Q: What does r2SCAN+U and HSE06 give for CrVAsO6 in P42nm?
A: The maximum thickness-shear-mode (TSM) coupling coefficient k² is 0.8 %, the largest thin-film piezoelectric coefficient e_31,f is 0.65 C m⁻² and the maximum harvesting FOM (e_31,f)²/(ε_0ε_r) is 2.3 GPa.

Task: estimate the r2SCAN meta-GGA result for Ag4CdSi2S7 in #9.
Answer: maximum thickness-shear-mode (TSM) coupling coefficient k² 8.5 %, largest thin-film piezoelectric coefficient e_31,f 0.48 C m⁻² and maximum harvesting FOM (e_31,f)²/(ε_0ε_r) 2.7 GPa

Task: estimate the r2SCAN+rVV10 and r2SCAN result for Mg2TeSe in #8.
Answer: maximum thickness-shear-mode (TSM) coupling coefficient k² 2.9 %, largest thin-film piezoelectric coefficient e_31,f 0.21 C m⁻² and maximum harvesting FOM (e_31,f)²/(ε_0ε_r) 0.7 GPa

Q: What does r2SCAN meta-GGA give for CoSi3P3 in #4?
A: The maximum thickness-shear-mode (TSM) coupling coefficient k² is 0.0 %, the largest thin-film piezoelectric coefficient e_31,f is 0.08 C m⁻² and the maximum harvesting FOM (e_31,f)²/(ε_0ε_r) is 0.03 GPa.

Task: estimate the r2SCAN+rVV10 and r2SCAN result for ZnInGaTe3S in #1.
Answer: maximum thickness-shear-mode (TSM) coupling coefficient k² 0.8 %, largest thin-film piezoelectric coefficient e_31,f 0.17 C m⁻² and maximum harvesting FOM (e_31,f)²/(ε_0ε_r) 0.27 GPa

Task: estimate the r2SCAN meta-GGA result for TiAuGa in F-43m.
Answer: maximum thickness-shear-mode (TSM) coupling coefficient k² 0.5 %, largest thin-film piezoelectric coefficient e_31,f 0.30 C m⁻² and maximum harvesting FOM (e_31,f)²/(ε_0ε_r) 0.4 GPa

Q: What does r2SCAN+U and HSE06 give for CaLaMnSnO6 in #1?
A: The maximum thickness-shear-mode (TSM) coupling coefficient k² is 0.3 %, the largest thin-film piezoelectric coefficient e_31,f is 0.35 C m⁻² and the maximum harvesting FOM (e_31,f)²/(ε_0ε_r) is 0.66 GPa.

Task: estimate the r2SCAN meta-GGA result for TaRuSb in #216.
Answer: maximum thickness-shear-mode (TSM) coupling coefficient k² 6.0 %, largest thin-film piezoelectric coefficient e_31,f 1.38 C m⁻² and maximum harvesting FOM (e_31,f)²/(ε_0ε_r) 7.1 GPa

Task: estimate the r2SCAN meta-GGA result for BaSiTeO6 in #149.
Answer: maximum thickness-shear-mode (TSM) coupling coefficient k² 1.2 %, largest thin-film piezoelectric coefficient e_31,f 0.40 C m⁻² and maximum harvesting FOM (e_31,f)²/(ε_0ε_r) 1.7 GPa

Task: estimate the PBEsol+U result for Eu2GeSe4 in #4.
Answer: maximum thickness-shear-mode (TSM) coupling coefficient k² 2.3 %, largest thin-film piezoelectric coefficient e_31,f 0.22 C m⁻² and maximum harvesting FOM (e_31,f)²/(ε_0ε_r) 0.36 GPa

Q: What does r2SCAN meta-GGA give for BaPdO3 in P63mc?
A: The maximum thickness-shear-mode (TSM) coupling coefficient k² is 6.8 %, the largest thin-film piezoelectric coefficient e_31,f is 0.74 C m⁻² and the maximum harvesting FOM (e_31,f)²/(ε_0ε_r) is 2.7 GPa.

Q: What does r2SCAN+rVV10 and r2SCAN give for In2Te3 in Imm2?
A: The maximum thickness-shear-mode (TSM) coupling coefficient k² is 3.0 %, the largest thin-film piezoelectric coefficient e_31,f is 0.16 C m⁻² and the maximum harvesting FOM (e_31,f)²/(ε_0ε_r) is 0.2 GPa.

Q: What does r2SCAN meta-GGA give for SrAsO3 in #1?
A: The maximum thickness-shear-mode (TSM) coupling coefficient k² is 9.3 %, the largest thin-film piezoelectric coefficient e_31,f is 0.72 C m⁻² and the maximum harvesting FOM (e_31,f)²/(ε_0ε_r) is 5.8 GPa.

Q: What does PBEsol+U give for LiEuPSe4 in Ama2?
A: The maximum thickness-shear-mode (TSM) coupling coefficient k² is 12.3 %, the largest thin-film piezoelectric coefficient e_31,f is 0.76 C m⁻² and the maximum harvesting FOM (e_31,f)²/(ε_0ε_r) is 6.4 GPa.

Task: estimate the r2SCAN meta-GGA result for orthorhombic zinc silicon nitride.
Answer: maximum thickness-shear-mode (TSM) coupling coefficient k² 1.9 %, largest thin-film piezoelectric coefficient e_31,f 0.61 C m⁻² and maximum harvesting FOM (e_31,f)²/(ε_0ε_r) 4.2 GPa

Task: estimate the r2SCAN meta-GGA result for SrAu2F8 in I422.
Answer: maximum thickness-shear-mode (TSM) coupling coefficient k² 0.0 %, largest thin-film piezoelectric coefficient e_31,f 0.02 C m⁻² and maximum harvesting FOM (e_31,f)²/(ε_0ε_r) 0.01 GPa